Computed values

| crystal | space group | case | theory | result |
|---|---|---|---|---|
| C6H9InF3NO | P21/c | - | rVV10 | lowest optical phonon at the zone centre (negative if imaginary) -29.19 cm⁻¹ |
| ordered Sn0.5Ge0.5SSe | - | two-dimensional (2D) nanosheet | r²SCAN | electron affinity 5.68 eV |